DFT results

[Ce(C6H6O7)(H2O)6]⁺ cation in water, capped square antiprismatic, doublet, ligand bound by 1 alcohol OH and 2 carboxyl O, protonated at carboxyl O and coordinated alcohol O; ligand, in any protonation state: citrate; B3LYP-D4/C-PCM with no outer waters; shortest Ce–O(carboxyl) bond length: 2.415 Å; greatest interatomic distance between cerium and a carboxyl oxygen bonded to it: 2.438 Å; Ce–ligand alcohol OH bond length: 2.617 Å; min. Ce–water bond length: 2.609 Å; longest Ce–OH2 bond length: 2.671 Å